We ran r2SCAN+rVV10 on a (1 0 1)-oriented orthorhombic Ba3MgS3Cl2 surface (Pnma) and found that its specific surface energy is 0.56 J m-2. When AlN: AlN with 3 N, 1 Sc and 1 Si added, and 2 Al removed, in charge state +1, structure 4ff747 is calculated with PBEsol, the total energy change from the initial state is -0.57 eV. When the (103) surface of CdAl2Te4 (I-42m) is calculated with r2SCAN+rVV10, the ionisation energy I at the semilocal level is 5.71 eV and the χ (semilocal DFT) is 3.82 eV. We ran r2SCAN on RhPtGe (Pnma) and found that its density is 14.07 g cm⁻³, its E_compound − E_competing phases is 72 meV/atom, its E_coh is 5.44 eV/atom and its total DOS at the Fermi energy is 0.49 per eV per atom. When Al2O3: α-Al2O3 with 1 Hf added, and 1 Al and 2 O removed, in charge state +1, structure 2afea4 is calculated with r2SCAN, the total energy change from the initial state is -0.35 eV. When a (1 0 0)-oriented orthorhombic Re2RuOs2 surface (Ama2) is calculated with PET-MAD, the ΔE_ads of undissociated N2 (relaxed and computed with an ML potential) is -0.49 eV. We ran r2SCAN on LiAl3Ti2O9 (C2/m) and found that its net magnetization is 0.00 μB/atom. When a (1 1 6)-oriented tetragonal TlCuI2 surface (I-4m2) is calculated with HSE06, with the vacuum from r2SCAN+rVV10, the ionization energy (HSE06) is 5.76 eV and the E_vac − E_CBM (HSE06, most stable face) is 3.46 eV. We ran r2SCAN+rVV10 on cubic NbP (Fm-3m) and found that its E_form is -0.72 eV/atom. We ran r2SCAN on triclinic NaAlGe2O6 (P1) and found that its average volume per atom is 16.0 Å³/atom. We ran RPBE on the (11-20) surface of W2MoC3 (R32) and found that its RPBE E_ads(N2, molecular) is -1.14 eV. When hexagonal K2Pd3As (P6_3/mmc) is calculated with r2SCAN, the E_form is -0.20 eV/atom.